First-principles data

Crystal & Case & Method & Remark & Isotropic component of the ¹⁷⁷Hf hyperfine tensor [MHz] & Dipolar ¹⁷⁷Hf hyperfine coupling constant T (A∥ = a$_{iso}$ + 2T) [MHz] \\
\hline
ferroelectric orthorhombic hafnium(IV) oxide & oxygen divacancy (V$_{\mathrm{O}}$–V$_{\mathrm{O}}$), charge +1, spin 1/2, on the O site with 3 Hf at a mean 2.10 Å and the O site with 4 Hf at a mean 2.18 Å, about C1 symmetry, nucleus: Hf with 6 O at 2.03 to 2.20 Å, 5.12 Å from the atom with the most spin & HSE06 & hardly checked against measurements for such a metal; the electron may be partly the host's own; the orbital term is left out, and may be large; the isotropic part lacks core polarization & 15.5 & 1.29 \\